Simulation summary

(100) surface of HfF$_4$, reaction HfH3* + F* → Hf vacancy + HfH3F(g) at a top Hf atom (originally bonded to 6 F), in-plane supercell area: 1.52 nm2 by HSE06-D3(BJ)//r2SCAN+rVV10 (remark: not checked against measurements) => desorption energy of the volatile etch product 3.62 eV
α-AlF$_3$(01-12) carrying one AlF$_3$ adspecies, reaction Al(py)2* + 3 F* → AlF3(py)2(g) (py = pyridine) at the added Al atom (originally bonded to 5 F), in-plane supercell area: 1.92 nm2 by r2SCAN+rVV10 (remark: not checked against measurements; a state may be metastable; crowded by its periodic images) => desorption energy of the volatile etch product 3.82 eV
m-HfO$_2$(-111) chlorinated to 9.2 Cl per nm², reaction Hf(NMe2)3* + Cl* → Hf vacancy + HfCl(NMe2)3(g) at a top Hf atom (originally bonded to 4 O and 3 Cl), in-plane supercell area: 1.31 nm2 by HSE06-D3(BJ)//r2SCAN+rVV10 (remark: not checked against measurements; includes the strain of a crowded layer; may include a rearrangement of the surface) => desorption energy of the volatile etch product 1.61 eV
(100) surface of HfF$_4$, reaction Hf(OCH3)* + 3 F* → Hf vacancy + HfF3(OCH3)(g) at a top Hf atom (originally bonded to 6 F), in-plane supercell area: 1.52 nm2 by rev-vdW-DF2//r2SCAN+rVV10 (remark: not checked against measurements) => desorption energy of the volatile etch product 3.10 eV